- CuPN2 (I-42d), +1.2% biaxial strain in the (001) plane: HSE06 theoretical energy gap 3.37 eV
- MgZn5Se2Te4 (P3m1, No. 156), under uniaxial strain of +2.25% in the [1-100] direction, other dimensions fixed: PBEsol strain energy Es 3.057 meV atom⁻¹, longitudinal stress in uniaxial tension (+) or compression (−) 1.729 GPa
- AgInS2 (Amm2, No. 38): PET-OMAD-S (machine-learned potential) relative energy vs. Pmn21 ordering 14.98 meV atom⁻¹
- ordered In0.5Sc0.5N (P3m1, No. 156): N12 (remark: doubtful) harmonic average of the effective mass of holes over crystal directions 0.273 m₀